Simulation summary

| crystal | case | functional | remark | result |
|---|---|---|---|---|
| amorphous In-Ga-Zn-O (In:Ga:Zn = 2:1:1) | Zn atom (bonded to 5 O; to 4 O without the defect; 2.99 Å from the defect) at an O vacancy (charge +2; the missing O was bonded to 2 In and 1 Ga; nearest metals In at 2.2 Å, Ga at 2.7 Å, Zn at 2.7 Å, In at 2.7 Å and Zn at 3.0 Å) | HSE06 on r²SCAN geometries | such values missed their lab check; a learned potential made the glass | QCC C_Q for Zn-67 22.9 MHz |
| amorphous GaZnO_x (Ga/Zn = 1/1) | Zn atom (neighbours O at 1.93, 2.00 and 2.03 Å; H at 1.60 Å; nearest metal Ga at 2.90 Å; 1.6 Å from the defect) at interstitial H (charge -1; as H on metal; nearest metals Zn at 1.6 Å, Zn at 1.9 Å, Ga at 2.2 Å, Ga at 3.0 Å and Ga at 3.1 Å) | DFT (r2SCAN) | such values missed their lab check; a learned potential made the glass; usually not the lowest form at this charge | QCC C_Q for Zn-67 -18.9 MHz; asymmetry η$_{Q}$ of the quadrupole coupling tensor 0.86 |
| amorphous GaZnO_x (Ga/Zn = 1/5) | Zn atom (bonded to 4 O; 3.73 Å from the defect) at an O vacancy (charge +2; the missing O was bonded to 4 Zn; nearest metals Zn at 2.3 Å, Zn at 2.7 Å, Zn at 2.8 Å, Zn at 3.4 Å and Zn at 3.7 Å) | LAK on r²SCAN geometries | such values missed their lab check; a learned potential made the glass | QCC C_Q for Zn-67 20.7 MHz |
| amorphous In-Ga-Zn-O (In:Ga:Zn = 5:1:6) | Zn atom (bonded to 4 O; to 5 O without the defect; 2.93 Å from the defect) at an O vacancy (charge 0; the missing O was bonded to 1 In and 3 Zn; nearest metals In at 1.5 Å, Zn at 1.5 Å, Zn at 2.4 Å, Zn at 2.9 Å and In at 3.5 Å) | LAK on r²SCAN geometries | such values missed their lab check; a learned potential made the glass; it may ionize in a larger cell | QCC C_Q for Zn-67 -32.3 MHz |
| InGaZnO$_{4}$ (amorphous, quench rate = 270 K/ps) | Zn atom (bonded to 4 O; 3.46 Å from the defect) at an O vacancy (charge 0; the missing O was bonded to 1 In and 2 Zn; nearest metals Zn at 1.4 Å, In at 1.7 Å, Zn at 1.8 Å, In at 3.2 Å and Zn at 3.5 Å) | HSE06 on r²SCAN geometries | such values missed their lab check; a learned potential made the glass; the structure isn't a minimum in HSE06; the sign means little, as η is near 1 | QCC C_Q for Zn-67 -17.5 MHz |
| amorphous In-Ga-Zn-O (In:Ga:Zn = 3:1:2) | Zn atom (bonded to 4 O; to 5 O without the defect; 2.64 Å from the defect) at interstitial H (charge -1; as H on metal; nearest metals In at 1.8 Å, In at 2.1 Å, Zn at 2.6 Å, Ga at 3.1 Å and In at 3.2 Å) | LAK on r²SCAN geometries | such values missed their lab check; a learned potential made the glass; usually not the lowest form at this charge | QCC C_Q for Zn-67 -28.1 MHz |
| amorphous In-Ga-Zn-O (In:Ga:Zn = 1:1:4) | Zn atom (bonded to 4 O at 1.90 to 2.10 Å) (the higher in coupling of 2 such), defect-free, quenched sample 2 | DFT (r2SCAN) | such values missed their lab check; a learned potential made the glass | QCC C_Q for Zn-67 29.7 MHz; asymmetry η$_{Q}$ of the quadrupole coupling tensor 0.30 |
| amorphous In-Ga-Zn oxide (In:Ga:Zn = 4:2:3) | Zn atom (with a share of the trapped electrons; neighbours O at 1.98, 2.04 and 2.06 Å; nearest metal In at 2.61 Å; 3.67 Å from the defect) at an O vacancy holding one H (charge -1; as H on metal; the missing O was bonded to 3 In and 1 Zn; nearest metals In at 2.2 Å, In at 2.2 Å, Zn at 2.3 Å, In at 2.3 Å and Ga at 3.2 Å) | LAK on r²SCAN geometries | such values missed their lab check; a learned potential made the glass; it may ionize in a larger cell; metals trap two of the electrons, and in HSE06 such forms are almost never as stable as charge +1 | QCC C_Q for Zn-67 14.6 MHz; asymmetry η$_{Q}$ of the quadrupole coupling tensor 0.55 |